Simulation summary

hydroxylated m-ZrO$_2$(001) slab with 7.5 bridge-bonded OH per nm² of surface, C atom (in C9H17N2Zr; bonded to 3 H and N; C-N 1.47 Å; one of 2 alike) of the adsorbed product of the step O-H* + ZrCp(NMe2)3 → O-Zr(C5H5)(NMe2)2* + HNMe2, surface coverage 0.93 nm⁻² / r2SCAN ΔSCF on r2SCAN+rVV10 geometries (remark: not checked against measurements; the product may have lower forms) / ΔBE(C 1s) relative to C bound to 3 H and N in CpZr(NMe2)3 vapor -0.42 eV / initial-state part of the C 1s shift (relative to C bonded to 3 H and N in gaseous ZrCp(NMe2)3) 0.68 eV / final-state contribution to the C 1s core-level binding-energy shift relative to C bonded to 3 H and N in gas-phase ZrCp(NMe2)3 -1.10 eV
TiC (Fm-3m, #225), Rh-on-Ti substitution / RPBE on r2SCAN geometries (remark: not checked against measurements) / solution energy of Rh relative to bulk Rh and bulk Ti 3.60 eV
the aqueous reaction NH2OH + SiH3(GeH3) → SiH3(ONH2) + GeH4, undissociated molecules at 1 mol/L in pure water, no explicit solvent / ωB97M-V/C-PCM//B3LYP-D4 (remark: checked against only a few measurements) / reaction free energy at 25 °C -59.7 kJ mol⁻¹
cyclo[CH$_2$CH$_2$CH$_2$CH$_2$CH$_2$CH$_2$]* on Al/Ru-terminated RuAl(110) / optB88-vdW//rev-vdW-DF2 (remark: the same calculation in rev-vdW-DF2 missed its lab check on binding energies) / harmonic-oscillator adsorption free energy at 10 Pa, 200 °C 0.28 eV / harmonic-oscillator adsorption free energy at 10 Pa, 300 °C 0.52 eV / harmonic-oscillator adsorption free energy at 10 Pa, 400 °C 0.74 eV
crystalline SiGe (F-43m) containing 6.25 Cd_Ge impurities per hundred Ge sites (1.5×10²¹ cm⁻³), ordered alloy, neutral dopants in a periodic supercell, undoped r2SCAN lattice parameters, without SOC / DFT (r2SCAN) (remark: not checked against measurements) / doping shift ΔE$_v$ of the lowest-energy component of the split VB edge -0.756 eV / spectral weight in the lowest-energy level arising from valence band edge splitting 23 % / energy shift upon doping of the second-lowest component of the split valence band maximum 0.503 eV / share of the valence-band-edge spectral weight in the second-lowest split level 73 %
SiF4 adsorbed on Si-terminated Mo3Si(110) precovered with 14.8 F per nm², 1.35 nm² cell / r2SCAN+rVV10//rev-vdW-DF2 (remark: the same calculation in rev-vdW-DF2 missed its lab check on clean surfaces; the surface itself rearranges; the layer rearranges into a lower form than its reference; may include a further rebuilding of the surface) / adsorption energy E$_{ads}$ (negative = bound) -0.27 eV / E$_{ads}$ − E$_{ads}$(clean surface), positive if weaker 0.01 eV
HCOOH* decomposition into HCO* and OH* on the Mo(110) surface carrying 2.3 acac groups per nm², 1.75 nm² cell, acac: acetylacetonate / harmonic transition-state theory on r2SCAN+rVV10//rev-vdW-DF2 (remark: the same calculation in rev-vdW-DF2 missed its lab check on clean surfaces' barriers; the layer has a lower arrangement that the search missed) / log10(k$_1$/s⁻¹), forward step, T = 200 °C 6.7 / log10(k$_1$/s⁻¹), forward step, T = 300 °C 7.8 / log10(k$_1$/s⁻¹), forward step, T = 400 °C 8.6
silicon nitride wet-etch step in which H2O cleaves the Si-N bond of the model cluster Si(NH$_2$)$_3$-NH$_2$ in aqueous solution, 1 extra explicit H2O, pure water, associative mechanism / DLPNO-CCSD(T)/CBS//B3LYP-D4 plus ωB97M-V/SMD solvation (remark: this method missed its lab check; ωB97M-V's Si-N barriers are far below those from measured etch rates) / free energy of activation ΔG$_{act}$ (25 °C, max. rise from reactants or any prior minimum) 98.2 kJ mol⁻¹ / log10(k$_{Eyring}$/s⁻¹) per bond at 25 °C in pure water -4.4